{"formula": "clean cobalt (0001) surface", "case": "MoO2Cl2 adsorbed on a full inhibitor layer of ethanol (bound by EtOH → C2H5O* + ½ H2; 5.4 per nm²), less one molecule per cell,, cell footprint 1.47 nm²", "xc": "r²SCAN+rVV10", "remark": "the reference layer relaxed to a lower form", "minimum Mo(molecule)–Co(surface) distance [Å]": 2.52, "height of the precursor Mo atom above the topmost heavy atom of the undisturbed layer [Å]": -1.6, "net charge of the adsorbed molecule by Bader charge analysis [e]": -1.49}